First-principles data

Compound & Space group & Method & Remark & Formation energy per atom [eV per atom] \\
\hline
In$_3$GaSb$_2$As$_2$ & P3m1 & rev-vdW-DF2 & doubtful: it includes the strain energy of another functional's geometry & -0.1 \\